Computed values

When Sr2SeSO2 in R3m, no. 160 is calculated with DFT (PBEsol), the CBM effective mass is 0.61 m0.
We ran DFT (PBE) on ZnScInO4 in R3m, no. 160 and found that its CBM effective mass is 0.27 m0.
We ran r2SCAN meta-GGA on ordered Sn0.5Si0.5O2 in Fmmm, no. 69 (at the lattice parameters of GeSiO4) and found that its CBM effective mass is 0.76 m0.
We ran r2SCAN meta-GGA on gallium orthovanadate in Cmmm, no. 65 and found that its CBM effective mass is 0.82 m0.
When Cu3NbSe2S2 in Cmm2 (+1% biaxial strain in the (001) plane) is calculated with DFT (PBEsol), the CBM effective mass is 1.08 m0.
When Co2CaO4 in Pmmn, no. 59 is calculated with DFT-LDA (remark: doubtful), the CBM effective mass is 1.05 m0.
When an atomically thin sheet of ordered AsSeBr0.25Cl0.25I0.5 (+2.25% uniaxial strain along the shortest lattice vector) is calculated with DFT (PBE) (remark: doubtful: the k-points may have missed a band edge, or a crossing of bands), the CBM effective mass is 0.24 m0.
We ran r2SCAN meta-GGA on Y2TaAsO8 in Cm (-3% biaxial strain in the (100) plane) and found that its CBM effective mass is 1.71 m0.
When ordered WSe1.5Te0.5 in P3m1, no. 156 ((0001) biaxial strain, ε = -0.5%) is calculated with r2SCAN meta-GGA, the CBM effective mass is 0.47 m0.
We ran DFT (PBEsol) on ordered ZnS0.75Se0.25 in Pm, no. 6 (+1.5% [001] uniaxial strain) and found that its CBM effective mass is 0.15 m0.
When Ti2AgLaO6 in P4/mmm, no. 123 ((001) biaxial strain, ε = +3.6%) is calculated with DFT (PBEsol), the CBM effective mass is 0.65 m0.
We ran DFT (PBEsol) on ordered YSc0.5Ga0.5N2 in Cm, no. 8 (at the lattice parameters of Y2ScInN4) (remark: doubtful: a control may not isolate what it is meant to, or may not be quite as described) and found that its CBM effective mass is 0.34 m0.
When TiSi2O6 in C222, no. 21 (-2.25% biaxial strain in (100), no Poisson relaxation) is calculated with optB88-vdW (remark: doubtful), the CBM effective mass is 3.09 m0.
We ran DFT (PBEsol) on scandium orthoniobate in P21, no. 4 (at the lattice parameters of YNbO4) and found that its CBM effective mass is 2.09 m0.
When ordered Ga0.25Al0.75As in Pm, no. 6 (+0.75% shear deformation between [001] and [100]) is calculated with PBEsol+D3(BJ), the CBM effective mass is 0.10 m0.
We ran DFT-LDA on ordered W0.25Mo0.75S2 in Imm2, no. 44 (remark: doubtful) and found that its CBM effective mass is 0.55 m0.
When CuAgBr2 in P3m1, no. 156 is calculated with r2SCAN meta-GGA, the CBM effective mass is 0.19 m0.
We ran DFT (PBE) on zirconium(IV) silicate in P321, no. 150 and found that its CBM effective mass is 0.72 m0.
We ran DFT (PBEsol) on Sr2TiSnO6 in I4/m (+1.5% uniaxial strain along [001], other dimensions held) and found that its CBM effective mass is 0.59 m0.
We ran WC on AgLi5Cl6 in P-3m1, no. 164 and found that its CBM effective mass is 0.72 m0.
We ran rev-vdW-DF2 on ZrI4 in P-43m (+2% biaxial strain in the (001) plane, other dimensions held) (remark: doubtful) and found that its CBM effective mass is 1.86 m0.
We ran DFT-LDA on ordered In0.5Ga0.5N in P3m1, no. 156 (+1.2% shear deformation between [0001] and [1-100]) and found that its CBM effective mass is 0.07 m0.
We ran DFT (PBEsol) on BaSrZr2O6 in Amm2 (+1% biaxial strain in the (001) plane) and found that its CBM effective mass is 0.54 m0.
When ordered GaTe0.125Se0.875 in P3m1, no. 156 ((0001) biaxial strain, ε = -1.6%) is calculated with PBE+D3(BJ) (remark: doubtful), the CBM effective mass is 0.34 m0.